DFT results

With PBE+D3, we obtain for zinc-blende AlAs (F-43m) (remark: of the electrons alone, at long wavelengths) a refractive index (RI) of 3.05 and a birefringence magnitude of 0.000. Experiment gives it a refractive index of 2.95 (at 850 nm).